r2SCAN run on K2SiO3 in Cmce, interstitial He finished: M_tot(host cell + one He atom) − M_tot(host cell) = 0.00 μ_B